crystal  case  theory  remark  result
reaction Mo((CH3)3CNH)((CH3)3CN)(NH)* → Mo((CH3)3CNH)((CH3)3CN)N* + H* on Mo/N-terminated β-Mo2N(001)  -  harmonic transition-state theory on r2SCAN+rVV10//rev-vdW-DF2  the same calculation in rev-vdW-DF2 missed its lab check on barriers  200 °C forward rate constant, log10(k/s⁻¹) 5.1; 300 °C forward rate constant, log10(k/s⁻¹) 6.5; 400 °C forward rate constant, log10(k/s⁻¹) 7.5; log10 of the reverse rate constant in s⁻¹ at 300 °C, per site at unit coverages 3.9
antiferrodistortive strontium titanate  substitutional Ni on the Ti site, charge -1, spin 1/2, about C1 symmetry, nucleus: O with 1 Ni at 1.90 Å, 1 Ti at 1.99 Å and 4 Sr at 2.65 to 2.77 Å, 1.9 Å from the atom with the most spin  HSE06 hybrid DFT  some of the distortion may be the host's own  Fermi contact hyperfine coupling a_iso of ¹⁷O -8.98 MHz; anisotropic ¹⁷O hyperfine coupling constant b (A∥ = a + 2b) 3.95 MHz; ¹⁷O quadrupole coupling constant -6.28 MHz; ηQ 0.03; atomic spin population (Voronoi partitioning) -0.033 electrons; atomic s spin population ρs (PAW sphere) 0.001 electrons
Ge(110), with one H on each top Ge atom  etch step (*Ge)(*GeH)2Ge(OH) + H2O(g) + H2O(g) → (*Ge)(*GeH)Ge(OH)2 + *GeH2 + H2O(g) (H2O breaking the Ge-Ge chain bond, with a second H2O as the proton's relay), 1.36 nm² cell  r2SCAN+rVV10  -  d(Ge–O) of the new bond in the product 1.80 Å; d(Ge–H) of the new bond in the product 1.53 Å
the reaction Si2H6* → SiH3SiH2* + H* on Si-terminated IrSi(011) (axes b < a < c) precovered with 5.1 F per nm²  1.57 nm² cell  harmonic transition-state theory on rev-vdW-DF2  this method missed its lab check on clean surfaces' barriers; any barrier to entering the layer is left out  common logarithm of the reaction probability per surface collision from the gas phase at 300 °C, layer blocking not included 0.0
alpha-quartz silica  substitutional B on the Si site paired with substitutional Ge on the Si site, total magnetic moment 2 μB for q = +1 and 1 μB for q = 0, metastable configuration at q = 0  DD-r2SCAN  such barriers missed their lab check, and real ones can be far lower  Marcus barrier for hole capture in charge state 0 0.01 eV
θ-alumina  substitutional F on the O site paired with substitutional Hf on the Al site, charge -1, spin 1/2, on the O site with 3 Al at a mean 1.83 Å and the Al site with 6 O at a mean 1.93 Å, about C1 symmetry, nucleus: O with 3 Al at 1.74 to 1.87 Å, 3.46 Å from the atom with the most spin  r2SCAN on HSE06 geometries  -  ¹⁷O quadrupole coupling constant 3.94 MHz; atomic spin population (Voronoi partitioning) 0.019 electrons
the reaction WCl6(g) + 6 SiH(CH3)3(g) → W(s) + 6 SiCl(CH3)3(g) + 3 H2(g)  -  ωB97M(2) with measured sublimation enthalpies  the same calculation in ωB97M-V missed its lab check  ΔH_298K for the reaction -5.97 eV
gallium nitride (GaN)  substitutional Cd on the Ga site paired with substitutional Sn on the Ga site, charge +1, spin 1/2, about Cs symmetry, nucleus: Sn with 4 N at 2.02 to 2.05 Å, part of the defect, 5.2 Å from the atom with the most spin  DD-PBE0 on HSE06 geometries  the isotropic part lacks core polarization  ¹¹⁹Sn isotropic hyperfine parameter 35.8 MHz; anisotropic part (A∥ − a)/2 of the ¹¹⁹Sn hyperfine interaction -3.89 MHz
gaseous SiBr4  name: silicon tetrabromide  binary-encounter-Bethe (BEB) theory on G0W0 levels//ωB97X-D3(BJ)  not checked against measurements  k_ion (Maxwellian electrons, kBT = 2 eV) 5e-16 m³/s; k_ion (Maxwellian electrons, kBT = 3 eV) 4.6e-15 m³/s; k_ion (Maxwellian electrons, kBT = 5 eV) 3e-14 m³/s; k_ion (Maxwellian electrons, kBT = 10 eV) 1.5e-13 m³/s
amorphous mixed oxide of indium, gallium and zinc in the atomic proportions 1:3:2  Zn atom (bonded to 4 O; 3.44 Å from the defect) at an O vacancy holding one H (charge -1; as H on metal; the missing O was bonded to 2 In, 1 Ga and 1 Zn; nearest metals Ga at 2.1 Å, In at 2.2 Å, Zn at 2.2 Å, In at 2.4 Å and Zn at 3.2 Å)  r2SCAN meta-GGA  such values missed their lab check; a learned potential made the glass; it may ionize in a larger cell; metals trap two of the electrons, and in HSE06 such forms are almost never as stable as charge +1  ⁶⁷Zn quadrupole coupling constant (C_Q) 24.3 MHz; asymmetry parameter η of the electric field gradient tensor 0.12
amorphous In-Zn oxide (In:Zn = 2:1)  O atom (bonded to 1 In and 3 Zn; 3.34 Å from the defect) at an O vacancy with one H 3.8 Å away (charge -1; as H on metal; the missing O was bonded to 3 In and 1 Zn; the metals nearest to the vacant site are Zn at 1.8 Å, In at 1.8 Å, In at 2.2 Å, Zn at 2.9 Å and In at 3.2 Å)  LAK on r2SCAN geometries  such values missed their lab check; a learned potential made the glass; it may ionize in a larger cell; metals trap two of the electrons, and in HSE06 such forms are almost never as stable as charge +1  ¹⁷O quadrupolar coupling constant C_Q 1.33 MHz
reaction of Nb(CH₃)₃Cl₂ with N₂H₄ to form Nb(NH₂NH)(CH₃)₂Cl₂ and CH₄ in the gas phase  -  ωB97X-D3(BJ)  -  Nb–C interatomic distance for the bond that reacts in the first reactant 2.13 Å; Mayer bond order of the reacting Nb-C bond in the first reactant 1.13; Hirshfeld partial charge on the Nb atom of the first reactant 0.79 e; internuclear distance of the reacting H–N bond in the second reactant 1.02 Å; Mayer bond index for the H-N bond that reacts in the second reactant 0.99